First-principles data

PBE gives trigonal TiTa2Nb5C4 (P3m1, trigonal) (remark: doubtful: it includes the strain energy of another functional's geometry) a formation energy of -0.57 eV per atom.
PBEsol predicts that Ca2ScNbO6 (Pmm2) (remark: doubtful) has a hole mass (harmonic mean over directions) of 1.569 m_e.
LAK gives orthorhombic Zr3HfO8 (Pmmm, orthorhombic) (remark: doubtful: it includes the strain energy of another functional's geometry) a formation energy of -3.78 eV per atom.
PBEsol predicts that tetragonal Zr3TiO8 (P-4m2, tetragonal) (at 2.5 GPa) has a volume of 10.6 Å³ per atom.
SevenNet-l3i5 (machine-learned potential) predicts that tetragonal Zn4ZrP2As2 (P4/mmm, tetragonal) (+1% biaxial strain in the (001) plane) has an energy relative to the unstrained cell of 1.507 meV/atom and a mean in-plane stress, positive in tension of 1.182 GPa.
revPBE predicts that tetragonal VWO5 (I4mm, tetragonal) has a density of states within about 0.2 eV of the Fermi level of 0.311 states/eV per atom.
PBE0 gives trigonal Hg2SeTe (P3m1, trigonal) (remark: doubtful: the k-mesh, or the interpolation on it, may be too coarse) a calculated smallest direct gap of 0.614 eV.
GW (G0W0 from PBE) predicts that rhombohedral ScSbSe2Te (R3m, rhombohedral) has a calculated smallest direct gap of 0.802 eV.